DFT results

Task: estimate the rev-vdW-DF2 result for solid Ga3(C6H14Sb)3(Me)6 (C6H14Sb has SMILES C[CH](C)[Sb-][CH](C)C) (molecular solid, space group: P21/c, formula units per primitive cell: 4).
Answer: mean Ga–C bond distance 1.997 Å, mean Ga–Sb bond distance 2.703 Å, minimum intermolecular H–H distance 2.10 Å, shortest intermolecular C···H distance 2.83 Å and minimum intermolecular C–C distance 3.61 Å